Simulation summary

1. the gas-phase dissociation IrCl2Br2 → IrClBr2 + Cl: r²SCAN-D4//ωB97X-D3(BJ) (remark: not checked against measurements; a ground state's spin is unsure) bond dissociation energy at 0 K 2.43 eV
2. the gas-phase dissociation SiMe2(OtBu) → SiMe(OtBu) + CH3: PBE0-D3(BJ)//ωB97X-D3(BJ) (remark: not checked against measurements) bond dissociation energy at 0 K 2.35 eV
3. SiHClBr2 → SiHClBr + Br (gas phase): B2GP-PLYP-D3(BJ)//ωB97X-D3(BJ) (remark: not checked against measurements) bond dissociation energy at 0 K 3.87 eV
4. gas-phase dissociation Bi(vinyl)2 → Bi(vinyl) + C2H3: B2GP-PLYP-D3(BJ)//ωB97X-D3(BJ) (remark: not checked against measurements) bond dissociation energy at 0 K 2.20 eV
5. gas-phase dissociation V(NMe2)4 → V(NMe2)3 + NMe2: r²SCAN-D4//ωB97X-D3(BJ) (remark: not checked against measurements) bond dissociation energy at 0 K 3.03 eV
6. loss of AsH3 from SiCl2(AsH3) to give SiCl2 in the gas phase: ωB97M-V//ωB97X-D3(BJ) (remark: not checked against measurements) bond dissociation energy at 0 K 0.15 eV
7. Ta(O)H2 → TaH2 + O (gas phase): B2GP-PLYP-D3(BJ)//ωB97X-D3(BJ) (remark: not checked against measurements; a ground state's spin is unsure) bond dissociation energy at 0 K 8.72 eV
8. the gas-phase dissociation SnCl2(NMe2) → SnCl2 + NMe2: B2GP-PLYP-D3(BJ)//ωB97X-D3(BJ) (remark: not checked against measurements) bond dissociation energy at 0 K 1.06 eV
9. SnHI3 → SnI3 + H (gas phase): r²SCAN-D4//ωB97X-D3(BJ) (remark: not checked against measurements) bond dissociation energy at 0 K 2.50 eV
10. InF(NH2) → In(NH2) + F (gas phase): PBE0-D3(BJ)//ωB97X-D3(BJ) (remark: not checked against measurements) bond dissociation energy at 0 K 3.11 eV
11. gas-phase dissociation HfCl3(StBu) → HfCl2(StBu) + Cl: PBE0-D3(BJ)//ωB97X-D3(BJ) (remark: not checked against measurements) bond dissociation energy at 0 K 5.26 eV
12. CrOCl → CrCl + O (gas phase): ωB97M-V//ωB97X-D3(BJ) (remark: not checked against measurements; unsure, as CCSD(T) disagrees) bond dissociation energy at 0 K 4.64 eV
13. WHCl3 → WCl3 + H (gas phase): B2GP-PLYP-D3(BJ)//ωB97X-D3(BJ) (remark: not checked against measurements) bond dissociation energy at 0 K 2.80 eV
14. the gas-phase dissociation TiF2(OH)2 → TiF2(OH) + OH: CCSD(T)//ωB97X-D3(BJ) (remark: not checked against measurements) bond dissociation energy at 0 K 4.61 eV
15. the gas-phase dissociation RuClBr3 → RuBr3 + Cl: PBE0-D3(BJ)//ωB97X-D3(BJ) (remark: not checked against measurements) bond dissociation energy at 0 K 2.52 eV
16. SiOBr → SiO + Br (gas phase): B2GP-PLYP-D3(BJ)//ωB97X-D3(BJ) (remark: not checked against measurements) bond dissociation energy at 0 K 1.21 eV
17. gas-phase dissociation PtMe2 → PtMe + CH3: B2GP-PLYP-D3(BJ)//ωB97X-D3(BJ) (remark: not checked against measurements; includes a large, rough spin-orbit shift) bond dissociation energy at 0 K 2.77 eV
18. gas-phase dissociation nBuOH → nPr + CH2OH, parent molecule: 1-butanol: ωB97M-V//ωB97X-D3(BJ) (remark: not checked against measurements) bond dissociation energy at 0 K 3.61 eV
19. WClBr4 → WClBr3 + Br (gas phase): ωB97M-V//ωB97X-D3(BJ) (remark: not checked against measurements) bond dissociation energy at 0 K 1.84 eV
20. reaction NS(g) → N(g) + S(g): B2GP-PLYP-D3(BJ)//ωB97X-D3(BJ) (remark: not checked against measurements) bond dissociation energy at 0 K 4.66 eV
21. the gas-phase dissociation GaOF → GaO + F: B2GP-PLYP-D3(BJ)//ωB97X-D3(BJ) (remark: not checked against measurements) bond dissociation energy at 0 K 4.88 eV
22. gas-phase dissociation SiH(NMe2) → Si(NMe2) + H: r²SCAN-D4//ωB97X-D3(BJ) (remark: not checked against measurements) bond dissociation energy at 0 K 3.06 eV
23. the gas-phase dissociation WOI2 → WOI + I: PBE0-D3(BJ)//ωB97X-D3(BJ) (remark: not checked against measurements) bond dissociation energy at 0 K 3.39 eV
24. gas-phase dissociation AlMe2(OSiH3) → AlMe(OSiH3) + CH3: r²SCAN-D4//ωB97X-D3(BJ) (remark: not checked against measurements) bond dissociation energy at 0 K 3.25 eV
25. GeH3F → GeH2F + H (gas phase): PBE0-D3(BJ)//ωB97X-D3(BJ) (remark: not checked against measurements) bond dissociation energy at 0 K 3.44 eV
26. gas-phase dissociation SnMe2I → SnMe2 + I: B2GP-PLYP-D3(BJ)//ωB97X-D3(BJ) (remark: not checked against measurements) bond dissociation energy at 0 K 1.86 eV
27. YOF → YF + O (gas phase): r²SCAN-D4//ωB97X-D3(BJ) (remark: not checked against measurements) bond dissociation energy at 0 K 6.71 eV
28. gas-phase dissociation TaPhF4 → TaF4 + Ph: r²SCAN-D4//ωB97X-D3(BJ) (remark: not checked against measurements) bond dissociation energy at 0 K 3.37 eV
29. the gas-phase dissociation AlMe(vinyl) → Al(vinyl) + CH3: CCSD(T)//ωB97X-D3(BJ) (remark: not checked against measurements) bond dissociation energy at 0 K 1.81 eV
30. gas-phase dissociation ZnH(NEtMe) → ZnH + NEtMe: r²SCAN-D4//ωB97X-D3(BJ) (remark: not checked against measurements) bond dissociation energy at 0 K 2.80 eV
31. reaction BH(g) → B(g) + H(g): CCSD(T)//ωB97X-D3(BJ) (remark: not checked against measurements) bond dissociation energy at 0 K 3.50 eV
32. the gas-phase dissociation GeH2(PH3) → GeH(PH3) + H: B2GP-PLYP-D3(BJ)//ωB97X-D3(BJ) (remark: not checked against measurements) bond dissociation energy at 0 K 2.85 eV